Calculated properties

Task: estimate the DFT (PBEsol) result for Pb4Sn2S3Se3 (space group Cm).
Answer: calculated widest gap near the Fermi level 0.224 eV and calculated gap between filled and empty levels 0.224 eV

Task: estimate the r²SCAN+D3(BJ) result for Sc2SbAsS6 (space group Pm).
Answer: bulk modulus 37 GPa